| Formula | System | Method | Remark | log10 of the stability constant at 25 °C | Standard Gibbs free energy of reaction at 25 °C [kJ mol⁻¹] |
|---|---|---|---|---|---|
| the aqueous equilibrium [Pt(C2H3N3)(H2O)3]²⁺ + C2H3N3 ⇌ [Pt(C2H3N3)2(H2O)2]²⁺ + H2O | ligand, in any protonation state: 1,2,4-triazole | ωB97M-V/SMD//B3LYP-D4 with no outer waters | this method missed its lab check; the method's mean absolute error on like measurements is 9.3 log units | 11.4 | -65.1 |